Simulation summary

RPBE + harmonic transition-state theory on rescaled r2SCAN geometries and vibrations gives phosphorus diffusing interstitially in orthorhombic MoN [Pnma] (in its stable configuration P displaces N and occupies its site, along [001], where diffusion is fastest, P2 pressure of 1 bar, dilute limit assumed, compound formation neglected) (remark: not checked against measurements; the defect's cell may have distorted, which slightly raises its energy; the small cell strains the interstitial, raising its energy; the small cell strains the saddle, raising its energy; one saddle of the network is mostly a move of host atoms, with an assumed prefactor; a lower path may have been missed; reaching this path from the most stable site may cost more) a common logarithm of the permeability coefficient in atoms per metre per second at 100 °C of -74.8, a common logarithm of the permeability coefficient in atoms per metre per second at 400 °C of -33.7 and a common logarithm of the permeability coefficient in atoms per metre per second at 800 °C of -14.7.

PBEsol on rescaled r2SCAN geometries gives a freestanding (0001) thin film (t = 2.45 nm) of trigonal Ta₂N [P-3m1] (15-atomic-layer slab, both surfaces Ta-terminated, unrelaxed spacing of 1.26 Å to the subsurface N layer, T = 300 K, transport along [11-20]) (remark: not checked against measurements) a ballistic Landauer conductance per unit width at μ − E_F = -0.2 eV of 21.5 G₀/nm, a ballistic Landauer conductance per unit width at μ − E_F = -0.1 eV of 20.0 G₀/nm, a ballistic Landauer conductance per unit width at μ − E_F = +0.1 eV of 17.4 G₀/nm and a ballistic Landauer conductance per unit width at μ − E_F = +0.2 eV of 17.0 G₀/nm.

ωB97X-D3(BJ) gives the TS of the ligand exchange Ti(CH₃)₂I₂(g) + Al(CH₃)₃(g) → Ti(CH₃)₃I(g) + Al(CH₃)₂I(g) (singlet pathway) a length of the breaking Ti–I bond of 2.95 Å, an order of the breaking titanium-iodine bond from Mayer analysis of 0.54, a length of the breaking Al–C bond of 2.16 Å, an order of the breaking aluminum-carbon bond from Mayer analysis of 0.60, a forming Ti–C bond length of 2.24 Å and a Ti–C Mayer bond order (forming bond) of 0.73.

LAK ΔSCF on r2SCAN geometries predicts that an In atom (neighbours O at 2.13, 2.15, 2.16, 2.16 and 2.22 Å; H at 2.01 Å; nearest metal In at 3.19 Å; 2.01 Å from the defect) at an O vacancy holding one H (charge -1; as H on metal; the missing O was bonded to 3 In; nearest metals In at 2.0 Å, In at 2.1 Å, In at 2.3 Å, In at 3.1 Å and In at 3.3 Å) in amorphous multicomponent oxide with In, Ga and Zn cations in a mole ratio of 4:1:1 (remark: not checked against measurements; a learned potential made the glass; metals trap two of the electrons, and in HSE06 such forms are almost never as stable as charge +1; includes a lasting rearrangement of the glass; without the cell's charged background, about 0.2 eV higher per unit of positive charge) has a XPS chemical shift ΔE_b of the In 3d level relative to its mean in the defect-free film of -0.04 eV.

DFT (PBEsol) predicts that the band of the wag of H bonded to Mo and Si (one mode per cell) at the reacting site before the step SiH3* → SiH2* + H* (earlier: SiH4 dissociates at its bond to H) on Mo(110) with no preadsorbed species (1.1 nm² surface cell) (remark: not checked against measurements) has an infrared intensity per cell for polarization perpendicular to the surface of 0.0 km/mol.

r2SCAN+rVV10//rev-vdW-DF2 predicts that CHC adsorbed on the (110) facet of tetragonal-phase MoSi₂ terminated by molybdenum and silicon (remark: the same calculation in rev-vdW-DF2 missed its lab check) has an energy of formation from CH₄(g) and H₂(g) of 2.93 eV.

DFT (r2SCAN) gives carbon replacing nitrogen paired with a nitrogen vacancy (C_N–V_N) in orthorhombic Si₂N₂O [Cmc2₁] (charge state +2) (remark: such values missed their lab check) an initial-state O 1s core-level binding energy shift relative to the pristine crystal for an atom 2.5 Å from the defect center of 1.66 eV, an initial-state N 1s BE shift vs. pristine bulk (one atom at 2.6 Å from the defect center, lower-valued of 2 distinct environments there) of 1.27 eV, an initial-state ΔE_B(N 1s) w.r.t. perfect crystal (one atom at r = 2.6 Å from defect center, higher-valued of 2 site types at this r) of 1.58 eV, an initial-state O 1s core-level binding energy shift relative to the pristine crystal for an atom 2.9 Å from the defect center of 2.15 eV, an initial-state O 1s core-level binding energy shift relative to the pristine crystal for an atom 3.3 Å from the defect center of 0.62 eV and an initial-state N 1s BE shift vs. pristine bulk (one atom at 3.6 Å from the defect center, lower-valued of 2 distinct environments there) of 1.52 eV.

r2SCAN with HSE06 band edges gives iodine replacing arsenic (I_As) in CuAu-ordered Ga₀.₅Al₀.₅As (chemically ordered alloy) (remark: a further charge may be stable) a highest stable charge state of 2 e and a lowest stable defect charge state of 0.00 e.

hybrid DFT (HSE06) predicts that an oxygen self-interstitial (Oᵢ) in orthorhombic HfO₂ [Pca2₁] (M_tot = 0 μ_B at q = 0, M_tot = 1 μ_B at q = -1) (remark: a lower electronic state was found; one charge is never the lowest (negative U); from an extrapolated curve; such barriers missed their lab check, and real ones can be far lower) has a classical electron trapping barrier from configuration-coordinate potential energy curves, defect charge 0 before capture of 0.05 eV, a Marcus barrier for electron capture in charge state 0 of 0.00 eV and a Marcus-theory energy barrier to hole capture, initial charge -1 of 0.02 eV.

ωB97X-D3(BJ) gives the gas-phase oxidative addition Rh[MeNC(Me)NMe](CO) + CH₃CH₂I → Rh[MeNC(Me)NMe](C₂H₅)I(CO) (Me-amd: N,N'-dimethylacetamidinate) an entropy of activation at 298 K and 1 bar (singlet pathway, from separated reactants) of -193.4 J/(mol K) and a ΔE_ZPE (singlet TS minus separated reactants) of 0.1 kJ/mol.

DFT (r2SCAN) gives V_O near the a-HfO₂/a-Al₂O₃ interface (distance to interface 1 = 0.1 Å, in a-Al₂O₃, neighbors 1 × Al, 2 × Hf, E_F − E_VBM(a-HfO₂) = 0, μ from the O₂ molecule) (remark: one site in one model; not checked against measurements) a ΔH_f (q = 0) of 6.97 eV and a ΔH_f (q = -1) of 11.04 eV.

rev-vdW-DF2 predicts that the reaction Ru(Me-amd)2(CO)2* → Ru(Me-amd)(CO)2* + Me-amd* on Ru(10-15) precovered with 5.9 Al per nm² (1.69 nm² cell, Me-amd: N,N'-dimethylacetamidinate) (remark: this method missed its lab check on clean surfaces' barriers; DFT didn't follow the whole path) has a forward barrier E_a,fwd, referenced to the adsorbed reactant of 0.06 eV and a TS energy vs. gas-phase reactant of -4.10 eV.